We ran DFT (LDA) on perovskite CaTiO3 with 1 K on the Ca site and 1 Nb on the Ti site in 8 formula units (one quasi-random cell, stress-free) (remark: not checked against measurements; the perovskite cell's tilts and polarity may come from its cation order) and found that its energy measured from the phase-separated perovskites 0.875 CaTiO3 + 0.125 KNbO3 is 84.6 meV per formula unit.